DFT results

r2SCAN on HSE06 geometries predicts that interstitial F next to interstitial H in InGaZnO4 (P2/m) (Ga and Zn ordered in rows, charge +1, spin 1/2, about C1 symmetry) (remark: a lower, rearranged state exists) has a total net spin on fluorine atoms of 0.01 electrons, a total net spin on gallium atoms of -0.02 electrons, a total net spin on hydrogen atoms of 0.00 electrons, a total net spin on indium atoms of 0.00 electrons, a total net spin on oxygen atoms of 0.97 electrons and a total net spin on zinc atoms of 0.03 electrons.
DFT (LDA) gives silicon-doped Hf0.5Zr0.5O2 in the polar Pca2_1 phase, Si on 6.25% of cation sites (cell and ions relaxed to zero stress, single Hf15Zr15Si2O64 SQS cell) (remark: not checked against measurements; uncertain, as one strain is very soft) a Hill-averaged bulk modulus of 176 GPa and a VRH shear modulus of 72 GPa.